According to r2SCAN meta-GGA, a (001) slab of Cr3Nb9S16 (chromium niobium sulfide) in C2/m (remark: on (001), next to Cr) has a barrier to splitting adsorbed CH4 in r2SCAN of 1.62 eV, a barrier to splitting gaseous CH4 in r2SCAN of 1.26 eV, an energy of CH4's fragments side by side in r2SCAN of 0.69 eV and a transition-state energy for splitting CH4 in r2SCAN of 1.26 eV.
According to r2SCAN+rVV10, LiScHf3Te4Se4 in P3m1 has a formation energy of -1.35 eV/atom.